crystal	space group	theory	magnetic anisotropy constant [MJ/m³]	magnetic anisotropy energy [meV per magnetic atom]	spin magnetisation [T]	lab value
MnB	I41/amd	r²SCAN + SOC	-0.52	-0.055	1.52	MnB (FeB type, Pnma): saturation moment per atom 0.915 μB